otherwise clean (11-20)-oriented InN surface, reaction H2(g) + C2H5* → H* + C2H6(g) (exchange with a surface group; the molecule's H atom bonds to the surface group's C atom, and the rest of the molecule stays on the surface) at a surface In atom, H bonded to a neighbouring N, A = 1.40 nm² per cell | r2SCAN+rVV10 | transition-state interatomic distance of the H–C bond made in the reaction 1.56 angstrom | R(H-H) in the transition-state geometry, bond broken 0.95 angstrom | R(In-C) in the transition-state geometry, bond broken 2.38 angstrom | lower bound on the imaginary mode frequency at the first-order saddle point 946 cm-1
β-Si3N4(0001) surface with 6.0 NH2/nm² and 6.0 NH/nm², reaction Al-N-H* + AlMe3 → Al-N-AlMe2* + CH4 (next cycle's ligand exchange; following N-H* + AlMe3 → N-AlMe2* + CH4 and then N-AlMe2* + NH3 → N-AlMe(NH2)* + CH4 and then N-AlMe(NH2)* + NH3 → N-Al(NH2)2* + CH4; the grafted Al is bonded to one N and two NH2 of the surface), simulation cell of area 1.50 nm² | r2SCAN+rVV10 (remark: other bonds change too) | TS bond length of the new H-C bond 1.35 angstrom | TS bond length of the new Al-N bond 3.01 angstrom | saddle-point distance R(N···H) of the bond broken in the reaction 1.39 angstrom | saddle-point distance R(Al···C) of the bond broken in the reaction 2.25 angstrom | saddle-point imaginary-mode frequency (lower bound) 1069 cm-1
hydroxylated bixbyite In2O3(111) with 3.4×10¹⁴ cm⁻² bridging OH groups, reaction O-H* + InMe2(dmp) → O-InMe2* + NMe2Pr (first ligand exchange; dmp = 3-dimethylaminopropyl), surface supercell of 1.78 nm² | r2SCAN+rVV10 | transition-state interatomic distance of the H–C bond made in the reaction 1.37 angstrom | transition-state interatomic distance of the In–O bond made in the reaction 2.11 angstrom | R(O-H) in the transition-state geometry, bond broken 1.27 angstrom | R(In-C) in the transition-state geometry, bond broken 3.82 angstrom | R(In-N) in the transition-state geometry, bond broken 2.55 angstrom | lower bound on the imaginary mode frequency at the first-order saddle point 1212 cm-1
otherwise clean GaAs(111)A (2×2), reaction PH3(g) + CH3* → PH2* + CH4(g) (exchange with a surface group; the molecule's H atom bonds to the surface group's C atom, and the rest of the molecule stays on the surface) at a surface Ga atom, H bonded to a neighbouring As, A = 1.66 nm² per cell | r2SCAN+rVV10 | transition-state interatomic distance of the H–C bond made in the reaction 1.43 angstrom | R(P-H) in the transition-state geometry, bond broken 1.76 angstrom | R(Ga-C) in the transition-state geometry, bond broken 2.20 angstrom | lower bound on the imaginary mode frequency at the first-order saddle point 1199 cm-1